{"formula": "bare Si0.5Ge0.5(100), with buckled dimers (p(2×2))", "case": "Cl atom (bonded to Ta, and to Si of the surface) of intact adsorbed TaCl5, coverage 0.82 per nm²", "xc": "r2SCAN on r2SCAN+rVV10 geometries", "remark": "one random arrangement of the alloy; partly dissociated, with a bond stretched by over 18%", "ground-state partial charge on Cl from Bader analysis [e]": -0.72, "Bader charge of Cl with the core hole (hole charge included) [e]": -0.06, "gain in QTAIM electron population of the adsorbate due to the core hole (exaggerates the charge transfer)": 0.23}